According to r²SCAN, MgSb2O4 (P42/mbc) has a formation energy of -1.91 eV per atom.
According to r²SCAN, hexagonal HScSe (P-6m2, #187) has a formation energy of -1.41 eV per atom.
At the r²SCAN level, monoclinic C3Si (C2/m, #12) shows a formation energy of 0.66 eV per atom.
At the r²SCAN+U level, Cu2FeAlO4 (P-3m1) shows a formation energy of -1.81 eV per atom.